Calculated properties

1. 4H-CSi, Ga-on-C substitution, 4H polytype, hexagonal (h) C site, charge +2, 3 unpaired electrons, no free-carrier scattering, 1e20 defects/cm³: HSE06 (partly with r²SCAN force constants) + T-matrix and Boltzmann transport (remark: the same calculation in r2SCAN missed its lab check on dopants that give free carriers; the defect's scattering is probably a little low; leaves out scattering by the defect's spin or reorientation; from a small supercell, whose images affect the defect strongly) mean phonon scattering rate at 2 THz due solely to defect-induced IFC changes 0.29 ns⁻¹, mean phonon scattering rate at 3 THz due solely to defect-induced IFC changes 1.5 ns⁻¹, mean phonon scattering rate at 4 THz due solely to defect-induced IFC changes 5.6 ns⁻¹, mean phonon scattering rate at 6 THz due solely to defect-induced IFC changes 160 ns⁻¹, mean phonon scattering rate at 8 THz due solely to defect-induced IFC changes 140 ns⁻¹, mean phonon scattering rate at 12 THz due solely to defect-induced IFC changes 110 ns⁻¹